Computed values

rigid-ion Morse (force field) run on rhombohedral SrTiO3 (R3m, #160) finished: energy relative to the P4mm phase = 0.000 meV atom⁻¹
SevenNet-l3i5 (machine-learned potential) run on cubic PbHfO3 (Pm-3m) finished: energy relative to the P4mm phase = 22.15 meV atom⁻¹